First-principles data

PdBr2F (C2)
functional: r²SCAN+rVV10
average volume per atom: 23.9 Å³ per atom

hexagonal LiThSi (P-62m)
functional: the learned potential PET-MAD, at its own relaxed structure and not DFT's
MLIP-relaxed volume: 21.81 Å³ per atom
ML-potential energy of formation for structures optimised with the same potential: -0.514 eV atom⁻¹
ML-potential decomposition energy (negative if stable, all structures relaxed with the same potential): 5 meV atom⁻¹

orthorhombic CsAgCdS2 (Cmme)
functional: r²SCAN+rVV10
net magnetization: 0.00 μ_B/atom

CuBr-IV (P4/nmm)
functional: optB86b-vdW
calculated energy gap: 0.88 eV
experimental value: CuBr (cubic, F-43m): band gap 2.94 eV (293 K)

orthorhombic GaSiAsP2 (Pnma)
functional: r²SCAN
enthalpy of formation: -0.26 eV atom⁻¹

tetragonal SrZnI4 (I-42m)
functional: r²SCAN+rVV10
net magnetization: 0.00 μ_B/atom

MgHg (Pm-3m)
functional: r²SCAN+rVV10, for the best-conducting or the mean polarisation
lowest plasmon energy for the most conductive or the average polarisation: 9.14 eV

wolframite-type MgWO4 (P2/c)
functional: r²SCAN
optical permittivity ε_opt: 4.10
lowest zone-centre optical mode frequency: 98 1/cm
highest optical phonon frequency for q → 0 including the nonanalytic term: 924 1/cm

rhombohedral NaAcTe2 (R-3m)
functional: HSE06
calculated lowest direct bandgap: 3.01 eV
ρ: 5.65 g/cc
E_hull (compound itself excluded from the hull): -22 meV atom⁻¹

Hf2CP (P63/mmc)
functional: r²SCAN
average volume per atom: 15.2 Å³ per atom

triclinic Tl4ZrS4 (P-1)
functional: r²SCAN+rVV10
enthalpy of formation: -0.95 eV atom⁻¹

hexagonal Rh6BiAs4 (P-6m2)
functional: r²SCAN with spin-orbit coupling
Fermi-surface-averaged spin splitting in r²SCAN: 55 meV

Rb2AgRhBr6 (P-3m1)
functional: PBEsol
net magnetization: 0.00 μ_B/atom

Sc2Pd6H (P4/mmm)
functional: PBEsol, Reuss's bound at 300 K
PBEsol Reuss bulk modulus KR at 300 K: 161 GPa

rhombohedral NaSeCN (R3m)
functional: r²SCAN
average volume per atom: 21.7 Å³ per atom

Th2N2Se (P-3m1)
functional: r²SCAN
enthalpy of formation: -2.20 eV atom⁻¹